In3GaAl2N6 (100) surface in C2, 5.0 Å thin film by HSEsol -> ionization energy 5.7 eV
Cs2RuO2Cl4 (100) surface in I4/mmm, 14.5 Å thin film by DFT-PBEsol -> ionization energy 6.2 eV
Be2Zn3Se5 (11-20) surface in R3m, 3.8 Å thin film by DFT-HSE06 -> ionization energy 6.7 eV
VSiSb in P4/nmm, (100) surface, 3.5 Å film by DFT-r2SCAN -> ionization energy 4.5 eV
InAlTe3 (010) surface in P21/c, 12.2 Å thin film by DFT-r2SCAN -> ionization energy 5.8 eV
MgZn2S2Te (100) surface in Imm2, 6.0 Å thin film by r2SCAN+D4 -> ionization energy 5.4 eV
CaBi2S4 in R-3m, free-standing 2D crystal, 1 ML by r2SCAN+D3(BJ) -> ionization energy 6.7 eV
Tl3AsSe3 (11-20) surface in R3m, 9.8 Å thin film by DFT-PBEsol -> ionization energy 4.6 eV
Mo2SeS3, sheet by DFT (LDA) (remark: doubtful) -> ionization energy 6.2 eV
Pb4Cd2S3Se3 (010) surface in C2/m, 12.4 Å thin film by DFT-PBEsol -> ionization energy 4.6 eV
Sr2BiI, film, in (11-20) orientation,, thickness ≈ 10 Å, indices referred to the ordered cell by DFT-PBEsol -> ionization energy 3.7 eV
wolframite-type MgMoO4 (110) surface, 3.6 Å thin film by HISS -> ionization energy 8.8 eV